DFT results

| Compound | Symmetry | System | Functional | Remark | Result |
|---|---|---|---|---|---|
| CuAu-I ordered InGaAs2 | P-4m2 | Ti on Ga's site, an ordered alloy, in its lowest form at each charge | DD-r2SCAN | not checked against measurements | relaxation volume (charge 0) 5.2 Å³; slope of the formation energy with tensile biaxial strain in the (001) plane (charge 0) -56 meV/%; slope of the formation energy with tensile strain under uniaxial stress along [100] of the tetragonal cell (charge 0) -27 meV/% |
| IrAl | Pm-3m, cubic | diffusion of interstitial nitrogen, at the highest saddle for diffusion in three dimensions, N next to 2 Al and 3 Ir | DFT (r2SCAN) | the real crystal is probably full of vacancies, unlike this ideal one; rough, from a coarse k-mesh | relaxation volume 11.9 Å³ |